At the HSEsol level, a H–In defect pair (H(i)–In(Hf)) in monoclinic HfO2 (P2_1/c) (charge-state-specific ground-state geometry) (remark: the pair may not be bound; not checked against measurements) shows a lowest principal value of the elastic dipole (positive if it expands the crystal) (charge -2, Fermi level at the valence band top) of 3.1 eV, a middle principal value of the elastic dipole (positive if it expands the crystal) (charge -2, Fermi level at the valence band top) of 9.2 eV and a highest principal value of the elastic dipole (positive if it expands the crystal) (charge -2, Fermi level at the valence band top) of 19.6 eV.
According to r²SCAN+rVV10, the band of the Ti-O stretch of O bonded to Hf and two Ti (mixed with the symmetric Hf-O stretch of O bonded to Hf and two Ti; one mode per cell) at the reacting site after the step HfCl4 → HfCl3* + Cl* on clean anatase-phase TiO2 (101) (1.2 nm² per periodic cell) (remark: the product may have lower forms) has a mean length of the stretching bonds of 1.899 Å, a Cartesian force constant between the bond's two atoms (along the bond) of 7.0 eV/Å² and a share of the named motion in the band of 42 %.
At the DFT (PBEsol) level, a random distribution of cobalt vacancies in Co2Si (Pnma) (defect concentration 5% on the Co sublattice, 3.1 per 100 sites overall, FM starting configuration) shows a density of 7.69 g/cm³ and a volume change from the perfect crystal with as many sites (uncertain by 0.5 points or more) of -1.2 %.
According to RPBE ΔSCF on r²SCAN+rVV10 geometries, a C atom (in CO; bonded to O, and to Rh of the surface) of reacted Cr(CO)6 (split into C4CrO4 (on Rh) and 2 × CO (on Rh)) on pristine Rh(111) (surface concentration Γ = 1.01 nm⁻²) (remark: not checked against measurements; other products may be lower) has a core-level C 1s binding-energy shift (relative to C bonded to O and Cr in gaseous Cr(CO)6, after adding the adsorbate-free surface's work function) of -2.44 eV.
At the r²SCAN + T-matrix and Boltzmann transport level, Ti in an interstitial position (Ti(i)) in 4H-SiC (P6_3mc) (4H, Q = +2, 2 unpaired e⁻, carrier–phonon scattering omitted, 1e20 cm⁻³ defects, trace/3) (remark: this method missed its lab check on dopants that give free carriers; the defect's scattering is probably a little low; leaves out scattering by the defect's spin or reorientation) shows a lattice thermal conductivity at 300 K (with only the defect's force-constant change, as if it had no mass) of 274 W/(m K).
At the rev-vdW-DF2//r²SCAN+rVV10 level, the reaction O(g) → O(surface) on O/H:Ge(100)-(2×1) (one H on every dimer atom, 1.6 O nm⁻²) (1.28 nm² slab cell) (remark: r2SCAN+rVV10 missed its lab check on metals; a rebuilt layer, which a real surface needn't reach) shows a mean reaction energy (from zero up to this coverage) of -5.61 eV.
According to HSE06-D3(BJ)//r²SCAN+rVV10 with a CCSD(T) cluster correction, the reaction O-H* + SiCl4 + NH3 → O-SiCl3* + NH3·HCl (first ligand exchange) on (101) surface of α-cristobalite SiO2 with 4.9 Q³ silanols per nm² (A_cell = 1.63 nm²) (remark: r2SCAN+rVV10 missed its lab check on barriers) has an activation barrier (from the adsorbed state) of 0.45 eV, a transition-state energy (relative to the separated reactants) of -0.70 eV and a reverse barrier (from the adsorbed products) of 1.45 eV.
At the harmonic transition-state theory on RPBE//rev-vdW-DF2 level, Ru(acac)3* → Ru(acac)2* + acac* on Al-precovered Ru(0001) (13.2 Al/nm²) (1.59 nm² cell, acac: acetylacetonate) (remark: the surface itself rearranges; the search may have missed a lower arrangement of the layer; DFT didn't follow the whole path; may be too fast, as any rise to the separated fragments isn't counted) shows a log10 of the reaction probability per collision from the gas (300 °C) of -22.1.
At the DFT (PBEsol) level, the band of the antisymmetric N-C stretch of CH3 bonded to N (the lower in wavenumber of 2 such; one mode per cell) at the reacting site after the step SiMe2(NMe2)2 → SiMe2(NMe2)* + NMe2* on clean (0001) face of α-phase Al2O3 (1.4 nm² per periodic cell) (remark: not checked against measurements; other bonds also changed, which the equation doesn't show; the product may have lower forms) shows an infrared intensity (per cell, field normal to the surface) of 0.0 km/mol.
According to DD-PBE0 on HSE06 geometries, a Ta–Al defect pair (Ta(Zr)–Al(Zr)) in m-ZrO2 (charge -1, spin 1/2, about C1 symmetry, nucleus: Ta with 7 O at 2.02 to 2.23 Å, part of the defect and with the most spin) (remark: transition-metal guests' couplings missed their lab check; the orbital term is left out, and may be large; the isotropic part lacks core polarization) has an axial ¹⁸¹Ta hyperfine coupling b (A∥ = a + 2b) of 70.4 MHz.
According to HSE06 on r²SCAN geometries, substitutional Se on the As site at the As-core 90° Shockley partial in GaAs (F-43m) (Burgers vector 1/6⟨112⟩, line along ⟨110⟩, glide plane (111), core structure: glide set, with the double-period reconstruction, one defect per 16.0 Å of line) (remark: the same calculation in r2SCAN missed its lab check in Si; includes the potential of a charged line, which depends on the cell) has a binding energy to the dislocation (positive if they attract, Fermi level 0.25 eV above the valence band) of -0.10 eV and a binding energy to the dislocation (positive if they attract, Fermi level 1.11 eV above the valence band) of 1.75 eV.
At the DFT (PBEsol) level, the band of the Si-H stretch of SiH bonded to three Si (2 modes per cell) at the reacting site after the step SiHCl3(g) → SiHCl2* + Cl* (at two bonded surface atoms (bare Ge and bare Ge)) on otherwise H-passivated (110) surface of Si (1.3 nm² per periodic cell) (remark: the product may have lower forms) shows a mean length of the stretching bonds of 1.504 Å.
According to harmonic transition-state theory on optB88-vdW//rev-vdW-DF2, CH2C(O)CHC(CH2)O(ads) → CH2C(O)CHC(CH)O(ads) + H(ads) on RuAl(110) with mixed Al/Ru termination (remark: the same calculation in rev-vdW-DF2 missed its lab check on barriers) has a log10 of the forward rate constant in s⁻¹ (200 °C) of 10.6, a log10 of the forward rate constant in s⁻¹ (300 °C) of 11.1, a log10 of the forward rate constant in s⁻¹ (400 °C) of 11.4 and a log10 of the backward rate constant in s⁻¹ (300 °C, per site at unit coverages) of 8.7.
According to LAK with a full core hole on r²SCAN geometries, an O atom (of a hydroxyl; neighbours Ga at 1.86 Å (which has 4 O), Zn at 1.97 Å (4 O); H at 1.018 Å; 1.02 Å from the defect) at interstitial H (charge +1; as a hydroxyl; nearest metals Ga at 2.2 Å, Zn at 2.3 Å, Zn at 2.3 Å, Zn at 2.7 Å and Zn at 2.8 Å) in amorphous In-Ga-Zn oxide (In:Ga:Zn = 1:3:6) (remark: such values missed their lab check; a learned potential made the glass; includes a lasting rearrangement of the glass) has a shift of the onset of the O K-edge absorption (relative to the same atom without the defect) of 1.56 eV and a shift of the centroid of the O K-edge absorption (relative to the same atom without the defect) of 1.18 eV.
At the r2SCAN meta-GGA level, B on Al's site next to Y on Al's site in wurtzite AlN (P63mc) (charge 0) (remark: such values missed their lab check, which had only other elements) shows an initial-state Al 2p binding-energy shift from the perfect crystal (mean over 2 atoms 2.6 Å from the defect's centre) of 0.10 eV, an initial-state Al 2p binding-energy shift from the perfect crystal (mean over 2 atoms 3.0 Å from the defect's centre) of -0.46 eV, an initial-state Al 2p binding-energy shift from the perfect crystal (one atom 3.3 Å from the defect's centre) of 0.38 eV, an initial-state Al 2p binding-energy shift from the perfect crystal (mean over 2 atoms 3.8 Å from the defect's centre) of 0.17 eV and an initial-state Al 2p binding-energy shift from the perfect crystal (one atom 4.2 Å from the defect's centre) of 0.13 eV.
According to r²SCAN on r²SCAN+rVV10 geometries, a free-standing (101) film of 6 cation layers cut from tetragonal (P42/nmc) Hf0.5Zr0.5O2 (indexed on a 3.6 × 3.6 × 5.2 Å cell, Hf and Zr in alternate planes, bare, doped with 1 Ca for Hf and 1 O vacancy per 45 Å² cell, dopants in the middle layers) (remark: not checked against measurements; the doped film is only metastable; includes a rearrangement of a face) has a solution energy (taking up rock-salt CaO and giving off monoclinic HfO2) of -0.160 eV per Ca and a magnitude of the change on doping in the vacuum-level step of 0.31 eV.